DFT results

| Compound | Case | Functional | Remark | Result |
|---|---|---|---|---|
| (2×1)-reconstructed Si(100) surface with one Si–OH and one Si–H per dimer, all Si–OH on the same side of the row | C atom (in C2H4O2; bonded to 3 H and C) of reacted acetic acid (inserted into a surface Si-Si bond), surface concentration Γ = 0.85 nm⁻² | HSE06 ΔSCF on r2SCAN+rVV10 geometries | not checked against measurements; other products may be lower | C 1s binding energy shift relative to C bonded to 3 H and C in gas-phase AcOH -2.00 eV |
| reaction of [Zr(OH)$_4$(H$_2$O)$_2$] with NCS⁻ and H⁺ in water to give [Zr(NCS)(OH)$_3$(H$_2$O)$_2$] and H$_2$O | ligand, in any protonation state: thiocyanate | DLPNO-CCSD(T)/CBS//B3LYP-D4 plus ωB97M-V/SMD solvation with no outer waters and a literature proton hydration energy | not checked against measurements, and ωB97M-V/SMD's mean absolute error on binding constants is 8.1 log units | base-10 logarithm of the equilibrium constant at 25 °C 9.4 |
| gas-phase dissociative ionization e⁻ + BBr3(py) → BBr3⁺ + pyridine + 2 e⁻ | py: pyridine | PBE0-D3(BJ)//ωB97X-D3(BJ) | not checked against measurements | thermochemical threshold E$_{th}$(0 K) 11.48 eV |
| the reaction CCHCHC(C)O* → CCHCHCC* + O* on Ir(211) | - | harmonic transition-state theory on RPBE//rev-vdW-DF2 | the barrier may be far too high, as the path may not begin at the reactant's lowest pose | log10 of the rate constant of the forward reaction in s⁻¹ at 200 °C -1.1; log10 of the rate constant of the forward reaction in s⁻¹ at 300 °C 1.4; log10 of the rate constant of the forward reaction in s⁻¹ at 400 °C 3.2; lg(k$_{rev}$/s⁻¹) at 300 °C, site-normalised, unit coverages -2.7 |